## W3Au intermetallic (Fm-3m)
LDA results
theoretical energy gap: 0.00 eV

## Na3AgO (Pm-3m)
BLYP+D3(BJ) results
theoretical energy gap: 0.43 eV